First-principles data

r2SCAN+rVV10 gives a shorted capacitor of polar (Pca21) Hf0.5Zr0.5O2 (001) between Mo(110) electrodes (8 cation planes thick, ordered alloy, bcc Mo strained to fit the film, abrupt single-domain model, polarization counted from cubic fluorite, with La in place of all the outermost cations and 1/2 O removed for each outermost cation at its top interface, polarized toward the top interface, planes counted from the interface that the polarization points away from) (remark: not checked against measurements) an out-of-plane polar cation–anion displacement in cation layer 2 of 0.26 Å, an out-of-plane polar cation–anion displacement in cation layer 3 of 0.28 Å, an out-of-plane polar cation–anion displacement in cation layer 4 of 0.28 Å, an out-of-plane polar cation–anion displacement in cation layer 5 of 0.28 Å, an out-of-plane polar cation–anion displacement in cation layer 6 of 0.27 Å and an out-of-plane polar cation–anion displacement in cation layer 7 of 0.26 Å. r2SCAN+rVV10 predicts that a short-circuited Pt(111)/Hf0.5Zr0.5O2(001)/Pt(111) capacitor with a polar Pca2_1 film (8 cation planes thick, ordered alloy, fcc Pt strained to fit the film, abrupt single-domain model, polarization counted from cubic fluorite, polarized from bottom to top, with one O moved from the film's outermost layer into the electrode at the top interface, one per 53 Å², neutral cell, planes counted from the interface that the polarization points away from) (remark: not checked against measurements; the electrode is strained by up to 5.7%) has an out-of-plane polar cation–anion displacement in cation layer 2 of 0.28 Å, an out-of-plane polar cation–anion displacement in cation layer 3 of 0.29 Å, an out-of-plane polar cation–anion displacement in cation layer 4 of 0.29 Å, an out-of-plane polar cation–anion displacement in cation layer 5 of 0.29 Å, an out-of-plane polar cation–anion displacement in cation layer 6 of 0.30 Å and an out-of-plane polar cation–anion displacement in cation layer 7 of 0.31 Å.